Calculated properties

r2SCAN+D3(BJ) run on TaGeTe4 (Cmc2_1, No. 36), two-dimensional structure, 1 monolayer finished: cleaving energy = 0.4 J m⁻²
MS0 run on damiaoite (PtIn2), Ta_Pt defect, 1 out of 8 finished: density of states within about 0.4 eV of the Fermi energy = 0.455 states/eV per atom